{"formula": "CH3CH2CHC on (110)-oriented tetragonal MoSi2 with a mixed Mo/Si terminating layer", "xc": "rev-vdW-DF2", "shortest interfacial C–Si bond, adsorbate C to surface Si [Å]": 1.88, "shortest interfacial C–Mo bond, adsorbate C to surface Mo [Å]": 2.29, "longest intra-adsorbate C-C bond length [Å]": 1.53}
{"formula": "CHCHNH2 surface species on NiSi(010) with Ni and Si in the outermost layer (axis lengths b < a < c)", "xc": "rev-vdW-DF2", "shortest interfacial C–Si bond, adsorbate C to surface Si [Å]": 1.87, "shortest interfacial C–Ni bond, adsorbate C to surface Ni [Å]": 2.07, "shortest interfacial N–Si bond, adsorbate N to surface Si [Å]": 2.00, "longest intra-adsorbate C-H bond length [Å]": 1.11, "C–C bond distance in the adsorbate [Å]": 1.50, "C–N bond length in the adsorbate [Å]": 1.56}
{"formula": "Co(EtCp)2 adsorbed on Si-terminated CoSi2(111) precovered with 16.1 Si per nm²", "case": "1.49 nm² cell", "xc": "rev-vdW-DF2", "shortest interfacial C–Si bond, adsorbate C to surface Si [Å]": 2.05, "longest intra-adsorbate C-C bond length [Å]": 1.53, "longest intra-adsorbate Co-C bond length [Å]": 2.08}
{"formula": "CO on Ru/Si-terminated CsCl-type RuSi(110) precovered with 14.4 Si atoms per square nanometre", "case": "slab area 0.97 × 10⁻¹⁴ cm² per cell", "xc": "rev-vdW-DF2", "remark": "an adsorbed state may be short-lived", "shortest interfacial C–Si bond, adsorbate C to surface Si [Å]": 1.95, "C–O bond length in the adsorbate [Å]": 1.21}
{"formula": "Ti(CH3)2Cp2 adsorbed on Si-terminated C54-TiSi2(111) precovered with 8.8 Cl per nm²", "case": "slab area 1.82 × 10⁻¹⁴ cm² per cell", "xc": "rev-vdW-DF2", "remark": "the surface itself rearranges; the layer rearranges into a lower form than its reference; may include a further rebuilding of the surface", "shortest interfacial C–Si bond, adsorbate C to surface Si [Å]": 2.01, "longest intra-adsorbate Ti-C bond length [Å]": 2.65, "longest intra-adsorbate C-C bond length [Å]": 1.43}